DFT results

compound  theory  remark  barrier height Φ_Bn [eV]  barrier height Φ_Bp [eV]
Pm-3n V3Sn(111) on Fd-3m C(111), fit 3  r2SCAN+rVV10 with HSE06 band edges  this method failed a lab check: a barrier's change between two metals on one substrate  3.80  1.50
P-3m1 TiSe2(0001) on F-43m ZnTe(110)  r2SCAN+rVV10 with HSE06 band edges  this method failed a lab check: a barrier's change between two metals on one substrate  1.92  0.118
tetragonal Ta2B(101) on top of perovskite YScO3(001)  r2SCAN+rVV10 with HSE06 band edges  this method failed a lab check: a barrier's change between two metals on one substrate  2.56  3.74
monolayer ZrS2 on In(101)  r2SCAN+rVV10 with HSE06 band edges  this method failed a lab check: a barrier's change between two contacts, against spectra  0.283  1.70
tetragonal MoO2(101) on top of tetragonal SnO2(101)  r2SCAN+rVV10 with HSE06 band edges  this method failed a lab check: a barrier's change between two metals on one substrate  -0.183  3.04
fcc Au(100) on top of cubic CsBr(110), fit 2  r2SCAN+rVV10 with HSE06 band edges  this method failed a lab check: a barrier's change between two metals on one substrate  2.82  2.74
L12 HfIr3(110) on top of rhombohedral LaAlO3(10-14)  r2SCAN+rVV10 with HSE06 band edges  this method failed a lab check: a barrier's change between two metals on one substrate  1.51  3.73
ZrC(100)/single-layer MoSe2 junction  r2SCAN+rVV10 with HSE06 band edges  this method failed a lab check: a barrier's change between two contacts, against spectra  0.337  1.47
orthorhombic Ir2Si(001) on top of rhombohedral KHoS2(0001)  r2SCAN+rVV10 with HSE06 band edges  this method failed a lab check: a barrier's change between two metals on one substrate; 4f levels left out  2.94  0.241
Cmcm CaAg(010) on Pmc21 AlGaN2(110) [wurtzite (10-10)]  r2SCAN+rVV10 with HSE06 band edges  this method failed a lab check: a barrier's change between two metals on one substrate  1.64  2.75
monoclinic Ni3Sn4(001) on top of rock-salt MgO(100)  r2SCAN+rVV10 with HSE06 band edges  this method failed a lab check: a barrier's change between two metals on one substrate  2.68  4.01
cubic TaC(100) on top of cubic ZnSe(110)  r2SCAN+rVV10 with HSE06 band edges  this method failed a lab check: a barrier's change between two metals on one substrate  0.826  1.52
Fm-3m PrH2(110) on Fm-3m CaS(100), fit 2  r2SCAN+rVV10 with HSE06 band edges  this method failed a lab check: a barrier's change between two metals on one substrate; 4f levels left out  0.234  3.16
fcc Pd(111) on top of InSe(0001) [P63/mmc]  r2SCAN+rVV10 with HSE06 band edges  this method failed a lab check: a barrier's change between two metals on one substrate  0.178  0.944
D022 NbGa3(101) on top of cubic CaO(100), fit 2  r2SCAN+rVV10 with HSE06 band edges  this method failed a lab check: a barrier's change between two metals on one substrate  2.24  3.07
rutile IrO2(100) on top of perovskite YScO3(100)  r2SCAN+rVV10 with HSE06 band edges  this method failed a lab check: a barrier's change between two metals on one substrate  3.42  2.88